formula & case & theory & remark & result \\
\hline
amorphous Ga-Zn-O with Ga:Zn = 5:1 & Ga atom (neighbours O at 1.84, 1.84 and 1.88 Å; H at 1.55 Å; nearest metal Zn at 3.01 Å; 1.55 Å from the defect) at an O vacancy with one H 3.9 Å away (charge -1; as H on metal; the missing O was bonded to 2 Ga and 2 Zn; the metals nearest to the vacant site are Ga at 1.4 Å, Ga at 1.7 Å, Ga at 2.1 Å, Ga at 3.0 Å and Ga at 3.6 Å) & LAK ΔSCF on r²SCAN geometries & not checked against measurements; a learned potential made the glass; metals trap two of the electrons; without the cell's charged background, about 0.2 eV higher per unit of positive charge & Ga 2p binding energy relative to the average for gallium in the defect-free film -0.36 eV \\
a-InGaZnO (In:Ga:Zn = 1:4:1) & Ga atom (with a share of the trapped electrons; neighbours O at 1.84, 1.92 and 2.01 Å; nearest metal In at 2.61 Å; 2.63 Å from the defect) at interstitial H (charge -1; as a hydroxyl; nearest metals Ga at 2.5 Å, Ga at 2.6 Å, In at 2.8 Å, Ga at 2.8 Å and Ga at 3.6 Å) & LAK ΔSCF on r²SCAN geometries & not checked against measurements; a learned potential made the glass; metals trap two of the electrons, and in HSE06 such forms are almost never as stable as charge +1; without the cell's charged background, about 0.2 eV higher per unit of positive charge & Ga 2p binding energy relative to the average for gallium in the defect-free film -0.73 eV \\
amorphous In-Ga-Zn oxide (In:Ga:Zn = 2:3:1) & Ga atom (neighbours O at 1.88, 1.90 and 1.90 Å; H at 1.53 Å; nearest metal Ga at 3.06 Å; 1.53 Å from the defect) at interstitial H (charge -1; as H on metal; nearest metals Ga at 1.5 Å, Ga at 2.4 Å, Ga at 2.8 Å, Ga at 3.1 Å and Ga at 3.3 Å) & HSE06 ΔSCF on r²SCAN geometries & not checked against measurements; a learned potential made the glass; usually not the lowest form at this charge; includes a lasting rearrangement of the glass; without the cell's charged background, about 0.2 eV higher per unit of positive charge & Ga 2p binding energy relative to the average for gallium in the defect-free film -0.09 eV \\
amorphous In-Ga oxide (In:Ga = 1:5) & Ga atom (neighbours O at 1.84, 1.93, 1.96 and 1.98 Å; H at 1.71 Å; nearest metal Ga at 2.66 Å; 1.71 Å from the defect) at interstitial H (charge -1; as H on metal; nearest metals Ga at 1.7 Å, Ga at 1.8 Å, Ga at 2.7 Å, Ga at 3.2 Å and Ga at 3.2 Å) & r²SCAN ΔSCF & not checked against measurements; a learned potential made the glass; usually not the lowest form at this charge; without the cell's charged background, about 0.2 eV higher per unit of positive charge & Ga 2p binding energy relative to the average for gallium in the defect-free film -0.32 eV \\
amorphous In-Ga-O with In:Ga = 2:1 & Ga atom (neighbours O at 1.83, 1.88, 1.89 and 1.89 Å; nearest metal Ga at 3.10 Å; 1.94 Å from the defect) at an O vacancy (charge +2; the missing O was bonded to 2 In and 1 Ga; nearest metals Ga at 1.9 Å, In at 2.5 Å, In at 2.8 Å, In at 3.2 Å and In at 3.6 Å) & HSE06 ΔSCF on r²SCAN geometries & not checked against measurements; a learned potential made the glass; includes a lasting rearrangement of the glass; without the cell's charged background, about 0.2 eV higher per unit of positive charge & Ga 2p binding energy relative to the average for gallium in the defect-free film 0.17 eV \\
amorphous In-Ga-Zn oxide (In:Ga:Zn = 1:3:2) & Ga atom (with a share of the trapped electrons; neighbours O at 1.88, 1.95 and 1.98 Å; nearest metal Ga at 2.52 Å; 1.64 Å from the defect) at an O vacancy holding one H (charge -1; as H on metal; the missing O was bonded to 2 Ga and 1 Zn; nearest metals Ga at 1.5 Å, Ga at 1.6 Å, Zn at 2.0 Å, Ga at 3.5 Å and Zn at 3.5 Å) & LAK ΔSCF on r²SCAN geometries & not checked against measurements; a learned potential made the glass; metals trap two of the electrons, and in HSE06 such forms are almost never as stable as charge +1; without the cell's charged background, about 0.2 eV higher per unit of positive charge & Ga 2p binding energy relative to the average for gallium in the defect-free film -0.32 eV \\
amorphous In-Ga-O with In:Ga = 1:1 & nearest metal to an H on metal at an O vacancy holding one H (charge +1) & LAK ΔSCF on r²SCAN geometries & not checked against measurements; a learned potential made the glass; without the cell's charged background, about 0.2 eV higher per unit of positive charge; some sites include a lasting rearrangement of the glass & avg. ΔBE(Ga 2p) (17 Ga sites, vs. mean Ga BE of the defect-free film) 0.16 eV; lowest shift in Ga 2p core-electron binding energy (ΔCEBE) among 17 gallium sites, measured from the gallium mean in the defect-free film -0.29 eV; highest Ga 2p core-level shift among 17 Ga sites, relative to the mean Ga 2p binding energy of the defect-free film 0.83 eV; mean core-level binding-energy shift ΔEB of Ga 2p (10 sites bonded to 3 O and 1 H, zero at the Ga average of the defect-free film) 0.17 eV; mean core-level binding-energy shift ΔEB of Ga 2p (7 sites bonded to 4 O and 1 H, zero at the Ga average of the defect-free film) 0.14 eV \\
Ga2O3 (amorphous) & Ga atom (neighbours O at 1.83, 1.86 and 1.87 Å; H at 1.55 Å; nearest metal Ga at 3.04 Å; 1.55 Å from the defect) at an O vacancy with one H 2.9 Å away (charge -1; as H on metal; the missing O was bonded to 3 Ga; the metals nearest to the vacant site are Ga at 1.3 Å, Ga at 1.6 Å, Ga at 2.6 Å, Ga at 3.5 Å and Ga at 3.5 Å) & HSE06 ΔSCF on r²SCAN geometries & not checked against measurements; a learned potential made the glass; metals trap two of the electrons; without the cell's charged background, about 0.2 eV higher per unit of positive charge & Ga 2p binding energy relative to the average for gallium in the defect-free film -0.06 eV \\
CuAu-I ordered GaInAs2 & mercury-on-gallium substitution, In and Ga in alternate (001) planes (the real alloy is mostly random), charge -1, atom: Ga with 4 As at 2.42 to 2.49 Å, 4.2 Å from the defect & PBEsol ΔSCF on r²SCAN geometries & such values missed their lab check, which had only other elements; one k-point can split like atoms by about 0.3 eV & Ga 2p core-electron binding energy shift (ΔCEBE) relative to the pristine lattice -0.26 eV \\
GaN/SiO2 heterostructure formed on the polar surfaces of GaN & Ga atom (bonded to 2 O at 1.78 to 2.04 Å and 2 N at 1.91 to 1.92 Å; 2.0 Å from the defect's centre; 0.7 Å into the GaN from the interface at the Ga face (0001) of GaN) at an N vacancy (charge 0; spin moment 1 μB; 1.3 Å into the GaN from the interface at the Ga face (0001) of GaN) in a stack & PBEsol ΔSCF on HSE06 geometries & atoms' shifts narrowly missed their lab check; one small model of the interface; the mean of any spin-split line; atoms move off their sites & ΔBE (Ga 2p, same atom, with defect minus without) 0.33 eV \\